Calculated properties

LiCu2 (No. 139) / DFT-r2SCAN / DOS near EF (about ±0.2 eV): 0.293 states/eV per atom
BaAl2PbO6 (P4/mmm) / DFT-PBEsol / density ρ: 7.333 g cm⁻³ / ⟨dNN⟩: 2.049 Å / unit-cell edge length a: 3.859 Å / c-axis length: 7.518 Å / avg. NN distance at the Pb site (12 neighbors): 2.642 Å